First-principles data

formula  space group  system  method  result  measured
rhombohedral ruthenium(III) oxide  R-3c, #167  -  PET-OMat-S (machine-learned potential)  lowest optical phonon at the zone centre (negative if imaginary) 182.6 cm⁻¹  -
B1 scandium arsenide  -  +2% (001) biaxial strain, out-of-plane dimension fixed  PET-OMat-S (machine-learned potential)  lowest optical phonon at the zone centre (negative if imaginary) 188.9 cm⁻¹  -
stannite Cu2CdSnSe4  I-42m  -  PBEsol  lowest optical phonon at the zone centre (negative if imaginary) 44.71 cm⁻¹  -
orthorhombic Ti2WNbRu4  Pmmm, #47  -  PET-MAD-S 1.6 (machine-learned potential)  lowest optical phonon at the zone centre (negative if imaginary) -29.35 cm⁻¹  -
SiGe2C  P-4m2  -  PBEsol  lowest optical phonon at the zone centre (negative if imaginary) 117.5 cm⁻¹  -
trigonal CdHg3S3Te  P3m1, #156  -  r2SCAN  lowest optical phonon at the zone centre (negative if imaginary) 11.02 cm⁻¹  -
cubic vanadium carbide  -  (001) biaxial strain, ε = +2%  PBEsol  lowest optical phonon at the zone centre (negative if imaginary) 508.0 cm⁻¹  -
trigonal Al2PAs  P3m1, #156  (0001) biaxial strain, ε = +1.5%  r2SCAN  lowest optical phonon at the zone centre (negative if imaginary) 53.35 cm⁻¹; mean electronic relative permittivity 7.825; long-wavelength refractive index (mean over directions) 2.797; birefringence (extraordinary less ordinary index) -0.028  -
Tl2TaNbO6  P4/mmm  -  PBEsol  lowest optical phonon at the zone centre (negative if imaginary) -235.8 cm⁻¹  -
4H-silicon carbide  P63mc, #186  shear strain of +3.6% between the [11-20] and [1-100] directions  PBEsol  lowest optical phonon at the zone centre (negative if imaginary) 185.4 cm⁻¹; mean electronic relative permittivity 7.226; long-wavelength refractive index (mean over directions) 2.688  unstrained SiC (4H, P63mc): electronic permittivity = 6.56 (in the basal plane), refractive index = 2.698 (at 498 nm)
Cu2O  Pn-3m  +3% uniaxial strain along [111]  PBE  lowest optical phonon at the zone centre (negative if imaginary) 61.45 cm⁻¹  -
antiperovskite Na3OI  -  +2.4% (001) biaxial strain, out-of-plane dimension fixed  PBE  lowest optical phonon at the zone centre (negative if imaginary) 84.93 cm⁻¹; mean electronic relative permittivity 3.668; long-wavelength refractive index (mean over directions) 1.915  -